First-principles data

According to r²SCAN, Au₅GeBi₂ [No. 8] has a width of the photon-energy range with hyperbolic dispersion of 0.00 eV and an average interband ε₂ between 800 and 2500 nm of 61.
According to r²SCAN, LaMgRhIn₃ [No. 51] has a width of the photon-energy range with hyperbolic dispersion of 0.00 eV and an average interband ε₂ between 800 and 2500 nm of 25.
At the r²SCAN level, Ca2Au4Zn3Sn [P-4m2] shows a width of the photon-energy range with hyperbolic dispersion of 0.00 eV and an average interband ε₂ between 800 and 2500 nm of 51.
At the r²SCAN level, CuZnAl [No. 62] shows a width of the photon-energy range with hyperbolic dispersion of 0.00 eV and an average interband ε₂ between 800 and 2500 nm of 28.
At the r²SCAN level, Cu₃Sb₂ [No. 72] shows a width of the photon-energy range with hyperbolic dispersion of 0.00 eV and an average interband ε₂ between 800 and 2500 nm of 35.
At the r²SCAN level, SrTiPd₆ [No. 123] shows a width of the photon-energy range with hyperbolic dispersion of 0.00 eV and an average interband ε₂ between 800 and 2500 nm of 24.
At the r²SCAN level, Sr₂Rh₄PdSb₃ [No. 115] shows a width of the photon-energy range with hyperbolic dispersion of 0.00 eV and an average interband ε₂ between 800 and 2500 nm of 30.
At the r²SCAN level, Au₂Zn₃Ga [No. 26] shows a width of the photon-energy range with hyperbolic dispersion of 0.00 eV and an average interband ε₂ between 800 and 2500 nm of 80.
At the r²SCAN level, TiPd₅ [No. 65] shows a width of the photon-energy range with hyperbolic dispersion of 0.00 eV and an average interband ε₂ between 800 and 2500 nm of 44.
According to r²SCAN, Pd₄BiSb [No. 12] has a width of the photon-energy range with hyperbolic dispersion of 0.00 eV and an average interband ε₂ between 800 and 2500 nm of 28.
At the r²SCAN level, Sc3O2Se2 [C2/m] shows a width of the photon-energy range with hyperbolic dispersion of 0.34 eV and an average interband ε₂ between 800 and 2500 nm of 5.8.
At the r²SCAN level, CaAg₂Al₅ [No. 71] shows a width of the photon-energy range with hyperbolic dispersion of 0.00 eV and an average interband ε₂ between 800 and 2500 nm of 24.
According to r²SCAN, La6NiGa2 [P-62m] has a width of the photon-energy range with hyperbolic dispersion of 0.00 eV and an average interband ε₂ between 800 and 2500 nm of 62.
At the r²SCAN level, Pd3Bi4 [C2/m] shows a width of the photon-energy range with hyperbolic dispersion of 0.00 eV and an average interband ε₂ between 800 and 2500 nm of 49.
At the r²SCAN level, Y₃Mg [No. 71] shows a width of the photon-energy range with hyperbolic dispersion of 0.00 eV and an average interband ε₂ between 800 and 2500 nm of 28.
At the r²SCAN level, CaLa₃Mg₄ [No. 47] shows a width of the photon-energy range with hyperbolic dispersion of 0.00 eV and an average interband ε₂ between 800 and 2500 nm of 37.